Calculated properties

InGaZnO4 in a low-density amorphous state at 4.75 g/cm³, O atom (bonded to 2 In and 2 Zn; 2.76 Å from the defect) at an O vacancy (charge 0; the missing O was bonded to 3 In; nearest metals In at 1.7 Å, In at 1.9 Å, In at 2.0 Å, Zn at 3.1 Å and Zn at 3.4 Å) by HSE06 on r2SCAN geometries (remark: such values missed their lab check; a learned potential made the glass) -> ¹⁷O quadrupole coupling constant (C_Q) -2.00 MHz